Calculated properties

transition-state theory on optB88-vdW//r²SCAN+rVV10 gives the reaction [C2H3O2]* + Ru(PhEt)(Et-chd) → [C2H3O2]Ru(PhEt)* + Et-chd (Ru(PhEt)(Et-chd) = (1-ethyl-1,4-cyclohexadiene)(ethylbenzene)ruthenium) at a full inhibitor layer of acetic acid (bound by AcOH → C2H3O2* + ½ H2; 6.7 per nm²), less one molecule per cell, on clean Cu(111) surface (A = 1.48 nm², P = 10 Pa) (remark: not checked against measurements; from a constrained structure, not a true saddle; the products lie above the transition state; with estimated vibrations) a Arrhenius activation energy of the reaction from the adsorbed state (250 °C) of 1.27 eV, a log10 of the rate constant of the reaction from the adsorbed state in s⁻¹ (250 °C) of 3.7 and a log10 of the reaction probability per collision (250 °C) of -13.8.
r²SCAN+rVV10 predicts that the reaction CoCp(CO)2 → Co(C5H5)(CO)* + CO* (CoCp(CO)2 = dicarbonyl(cyclopentadienyl)cobalt) at a full inhibitor layer of aniline (bound by aniline → C6H6N* + ½ H2; 2.0 per nm²), less one molecule per cell, on clean Co(0001) surface (cell footprint 1.47 nm²) (remark: not checked against measurements) has a reaction energy (from the separated reactants to the adsorbed products) of -3.32 eV.
transition-state theory on r²SCAN+rVV10 gives the reaction [C5H14NSi]* + HfCp2Me2 → Me* + [C5H14NSi]Hf(C5H5)2Me* (HfCp2Me2 = bis(cyclopentadienyl)dimethylhafnium) at a full inhibitor layer of (dimethylamino)trimethylsilane (bound by SiMe3(NMe2) → SiC5H14N* + ½ H2; 1.9 per nm²) on clean Ru(0001) surface (A = 1.57 nm², P = 10 Pa) (remark: not checked against measurements; from a constrained structure, not a true saddle; with estimated vibrations) a log10 of the prefactor of the reaction from the adsorbed state in s⁻¹ (250 °C) of 10.6 and a log10 of the rate constant of the reaction from the adsorbed state in s⁻¹ (250 °C) of 0.6.
optB88-vdW//r²SCAN+rVV10 predicts that MoCl5 adsorbed on a full inhibitor layer of imidazole (bound by imidazole → C3H3N2* + ½ H2; 6.1 per nm²) on clean W(110) surface (cell footprint 1.48 nm²) (remark: not checked against measurements; the adsorbed precursor is ionized, so this holds only at about one per cell) has a molecular adsorption energy (negative if bound) of -3.13 eV.